{"formula": "a vacancy of S beside a vacancy of S in the same plane in free-standing monolayer 1T-PtS2", "xc": "hybrid DFT (HSE06)", "remark": "the defect holds the carrier little better than the perfect sheet does; such values missed their lab check", "(-1/-2) CTL above the VBM [eV]": 2.92, "(-1/-2) CTL below the CBM [eV]": -0.23, "vacuum-aligned ε(-1/-2) [eV]": -4.10}
{"formula": "monoclinic InGaZnO4", "sg": "P2/m", "case": "point defect P_O, cation-ordered cell, minimum-energy defect configuration for every charge state", "xc": "DFT (r2SCAN)", "remark": "its two charges lie on unlike sites or axes; not checked against measurements", "(+1/-1) CTL above the VBM [eV]": 1.63, "pressure coefficient of the (+1/-1) transition level relative to the valence band maximum [meV/GPa]": -3, "pressure coefficient of the (+1/-1) transition level relative to the conduction band, as depth below the CBM [meV/GPa]": 23}
{"formula": "4H-SiC", "sg": "P63mc", "case": "F_i–F_C complex, energetically preferred configuration in each charge state", "xc": "DFT (r2SCAN)", "remark": "not checked against measurements", "(+2/+1) CTL above the VBM [eV]": 1.72, "pressure coefficient of the (+2/+1) transition level relative to the valence band maximum [meV/GPa]": 5, "pressure coefficient of the (+2/+1) transition level relative to the conduction band, as depth below the CBM [meV/GPa]": -2}
{"formula": "oxygen ad-atom on a free-standing MoSi2N4 sheet one layer thick", "xc": "rev-vdW-DF2", "remark": "an unsure charge correction; such values missed their lab check", "(-1/-2) CTL above the VBM [eV]": 1.44, "(-1/-2) CTL below the CBM [eV]": 0.32, "vacuum-aligned ε(-1/-2) [eV]": -4.14}
{"formula": "alpha-Si3N4", "case": "point defect Ti_Si, 6c site, 4-fold coordinated by nitrogen, average site–N distance 1.74 Å", "xc": "DD-RSH-CAM", "remark": "less sure for a partly filled d or f shell; this method missed its lab check", "(0/-1) CTL above the VBM [eV]": 4.24, "(0/-1) CTL below the CBM [eV]": 3.01}
{"formula": "zinc-blende InP", "case": "point defect Na_In, energetically preferred configuration in each charge state", "xc": "DD-r²SCAN", "(-1/-2) CTL above the VBM [eV]": 0.56, "pressure coefficient of the (-1/-2) transition level relative to the valence band maximum [meV/GPa]": -3, "pressure coefficient of the (-1/-2) transition level relative to the conduction band, as depth below the CBM [meV/GPa]": 91}
{"formula": "zinc-blende GaP", "sg": "F-43m", "case": "vacancy of P next to interstitial H, in its lowest form at each charge", "xc": "hybrid DFT (HSE06)", "remark": "not checked against measurements", "(0/-1) CTL above the VBM [eV]": 1.63, "pressure coefficient of the (0/-1) transition level relative to the valence band maximum [meV/GPa]": 9, "pressure coefficient of the (0/-1) transition level relative to the conduction band, as depth below the CBM [meV/GPa]": -29}
{"formula": "sinoite (Si2ON2)", "case": "point defect Al_Si", "xc": "DD-RSH-CAM", "remark": "a lower state may be missing; the host's gap may be too wide; this method missed its lab check", "(+1/0) CTL above the VBM [eV]": 1.09, "(+1/0) CTL below the CBM [eV]": 7.01, "(0/-1) CTL above the VBM [eV]": 1.83, "(0/-1) CTL below the CBM [eV]": 6.27}
{"formula": "intralayer interstitial Se_i in unsupported monolayer GaSe", "xc": "dielectric-dependent range-separated hybrid r²SCAN", "remark": "such values missed their lab check", "(0/-1) CTL above the VBM [eV]": 3.30, "(0/-1) CTL below the CBM [eV]": 0.43, "vacuum-aligned ε(0/-1) [eV]": -3.49, "(-1/-2) CTL above the VBM [eV]": 3.48, "(-1/-2) CTL below the CBM [eV]": 0.26, "vacuum-aligned ε(-1/-2) [eV]": -3.31}
{"formula": "vacancy of Se beside a vacancy of Se across the layer in free-standing monolayer GeSe (puckered)", "xc": "rev-vdW-DF2", "remark": "an unsure charge correction; its spin or shape changed in this method; such values missed their lab check", "(+2/+1) CTL above the VBM [eV]": -0.70, "(+2/+1) CTL below the CBM [eV]": 1.88, "vacuum-aligned ε(+2/+1) [eV]": -5.41}
{"formula": "S-substitutional B in freestanding ML 1T-HfS2", "xc": "r²SCAN+rVV10", "remark": "one charge is never the lowest in HSE06 (negative U); such values missed their lab check", "(-1/-2) CTL above the VBM [eV]": 1.82, "(-1/-2) CTL below the CBM [eV]": -0.19, "vacuum-aligned ε(-1/-2) [eV]": -4.89}
{"formula": "Cl on S's site in free-standing monolayer MoS2 (2H) under 2% biaxial compression", "xc": "rev-vdW-DF2", "remark": "such values missed their lab check", "(+1/0) CTL above the VBM [eV]": 1.14, "(+1/0) CTL below the CBM [eV]": 0.67, "vacuum-aligned ε(+1/0) [eV]": -4.93, "(0/-1) CTL above the VBM [eV]": 2.00, "(0/-1) CTL below the CBM [eV]": -0.19, "vacuum-aligned ε(0/-1) [eV]": -4.07}
{"formula": "freestanding 2H-phase MoSe2 monolayer with two neighboring Se vacancies in the same Se plane", "xc": "rev-vdW-DF2", "remark": "such values missed their lab check", "(-1/-2) CTL above the VBM [eV]": 2.06, "(-1/-2) CTL below the CBM [eV]": -0.56, "vacuum-aligned ε(-1/-2) [eV]": -3.48}
{"formula": "cubic BN", "sg": "F-43m", "case": "point defect Mg_B", "xc": "hybrid DFT (HSE06)", "remark": "not converged with the cell's size; the host's gap may be too narrow; not checked against measurements", "(+1/0) CTL above the VBM [eV]": 0.13, "(+1/0) CTL below the CBM [eV]": 5.66}
{"formula": "monoclinic HfO2", "case": "point defect Au_Hf, energetically preferred configuration in each charge state", "xc": "HSEsol", "remark": "not checked against measurements", "(+2/+1) CTL above the VBM [eV]": 0.21, "pressure coefficient of the (+2/+1) transition level relative to the valence band maximum [meV/GPa]": 12, "pressure coefficient of the (+2/+1) transition level relative to the conduction band, as depth below the CBM [meV/GPa]": 0}
{"formula": "β-Ga2O3", "case": "point defect N_i, μ_tot(q = +1) = 2 μB, μ_tot(q = 0) = 1 μB, q = +1 in a metastable atomic configuration", "xc": "DFT (r2SCAN)", "remark": "this method missed its lab check", "(+1/0) CTL above the VBM [eV]": 1.33, "(+1/0) CTL below the CBM [eV]": 1.69}